First-principles data

AgInSe2 in R-3m | r2SCAN+rVV10 | shear modulus G: 21 GPa | elastic modulus: 57 GPa
FeCoRhZn intermetallic in F-43m | r2SCAN | shear modulus G: 85 GPa | elastic modulus: 223 GPa
ZrNCl in R-3m | r2SCAN+rVV10 | shear modulus G: 26.6 GPa | elastic modulus: 68.7 GPa
B4AsP3 in P3m1 | r2SCAN | shear modulus G: 164 GPa | elastic modulus: 367 GPa
W3Re4B3 in P63mc | r2SCAN | shear modulus G: 160 GPa | elastic modulus: 419 GPa
Sc3Ni2PdAl3 intermetallic in P-62m | r2SCAN | shear modulus G: 38 GPa | elastic modulus: 103 GPa
gadolinium niobium nitride (Gd2Nb3N5) in P6_3/mmc | r2SCAN | shear modulus G: 162 GPa | elastic modulus: 402 GPa
Y3CoNi2Ga3 intermetallic in P-62m, spin-unpolarized | r2SCAN | shear modulus G: 29 GPa | elastic modulus: 80 GPa
HfPdGe in P63mc | r2SCAN | shear modulus G: 62 GPa | elastic modulus: 163 GPa
scandium hafnium tantalum oxide (ScHfTaO6) in P4_2nm | r2SCAN+rVV10 | shear modulus G: 105 GPa | elastic modulus: 272 GPa
potassium platinum phosphide (KPt2P) in P4/nmm | r2SCAN | shear modulus G: 30 GPa | elastic modulus: 75 GPa
neptunium zirconium carbide (NpZrC2) in P4/nmm | r2SCAN | shear modulus G: 93 GPa | elastic modulus: 234 GPa
SrSi2 in P4332 | r2SCAN | shear modulus G: 35 GPa | elastic modulus: 89 GPa
rhodium oxide (Rh2O3) in R-3c | r2SCAN+U | shear modulus G: 112 GPa | elastic modulus: 293 GPa
praseodymium rhodium boride (PrRh2B2) in Fddd | PBE | shear modulus G: 44.7 GPa | elastic modulus: 123 GPa
ScNiGa2 intermetallic in Cmcm | PBE | shear modulus G: 61 GPa | elastic modulus: 153 GPa